cubic NaF(100)/cubic RbCl(100) by r2SCAN+rVV10 with HSE06 band edges → Ev(NaF) - Ev(RbCl) -1.09 eV, Ec(NaF) - Ec(RbCl) 1.45 eV